r²SCAN+rVV10 gives the etch step (*Si)(*SiH)2SiBr + HCl(g) → (*Si)(*SiH)SiBrCl + *SiH2 (HCl breaking the Si-Si chain bond) on Si(110):H (1 H per top Si) (1.25 nm² cell) (remark: its k-points omit Γ, so the gap may be too wide) an E_HOMO − E_vac of the slab before reaction of -5.47 eV, a vacuum-referenced lowest unoccupied eigenvalue of the slab prior to the step of -3.39 eV, a vacuum-aligned highest occupied level of the product slab, free of gaseous products of -5.58 eV and a vacuum-referenced energy of the slab's lowest unoccupied state after reaction and desorption of any volatile product of -3.56 eV.
r²SCAN+rVV10 gives the reaction N-Ta(NtBu)(NEt2)2* + NH3 + NH3 → N-Ta(NtBu)(NH2)(NEt2)* + HNEt2 + NH3 (co-reactant's ligand exchange; following N-H* + Ta(NtBu)(NEt2)3 → N-Ta(NtBu)(NEt2)2* + HNEt2; the grafted Ta is bonded to one NH of the surface) on β-phase Si3N4(0001) at coverages of 6.0 NH2 nm⁻² and 6.0 NH nm⁻² (1.50 nm² cell) an E_HOMO − E_vac of the slab before the reaction step of -4.28 eV, a lowest unoccupied eigenvalue of the slab prior to the step (E_vac = 0) of -0.68 eV and a change in outward dipole moment per cell from the initial surface to the transition state of -0.33 e Å.
r²SCAN+rVV10 gives the etch step (*Ge)SiF3 → *GeF + SiF2(g) (SiF2 leaving) on Ge(111):H (1 H per top Ge) (1.25 nm² cell) (remark: its k-points omit Γ, so the gap may be too wide) an E_HOMO − E_vac of the slab before reaction of -5.08 eV, a vacuum-referenced lowest unoccupied eigenvalue of the slab prior to the step of -3.59 eV, a vacuum-aligned highest occupied level of the product slab, free of gaseous products of -4.99 eV and a vacuum-referenced energy of the slab's lowest unoccupied state after reaction and desorption of any volatile product of -3.50 eV.
r²SCAN+rVV10 gives the reaction O-H* + GeF4 → O-GeF3* + HF (first ligand exchange) on α-cristobalite SiO2(101) surface with 4.9 single silanol groups/nm² (1.63 nm² cell) an E_HOMO − E_vac of the slab before the reaction step of -8.31 eV, a lowest unoccupied eigenvalue of the slab prior to the step (E_vac = 0) of -1.60 eV, a vacuum-aligned highest occupied eigenvalue of the slab in the final state without any gas-phase product of -8.32 eV and an E_LUMO − E_vac of the slab after reaction, with any gaseous byproduct removed of -2.73 eV.